Calculated properties

formula	symmetry	functional	lowest optical phonon at the zone centre (negative if imaginary) [cm⁻¹]	mean lattice thermal conductivity at 300 K [W/(m K)]	lattice thermal conductivity across the c axis at 300 K [W/(m K)]	lattice thermal conductivity along the c axis at 300 K [W/(m K)]	mean lattice thermal conductivity at 300 K with a single isotope of each element [W/(m K)]	experimental value
hexagonal diamond elemental silicon	P6_3/mmc	DFT-PBEsol	93.74	102.0	105.2	95.53	106.9	Si (diamond cubic, Fd-3m): thermal conductivity 150 W/(m K) (300 K)